Calculated properties

Cd3ZnO4 (Pmn21) / DFT (r2SCAN) / shear modulus 21 GPa / Young's modulus 59 GPa
monoclinic NbSbO₅(100) surface (Cc) / DFT (r2SCAN) (remark: may be polar) / surface energy 1.21 J/m2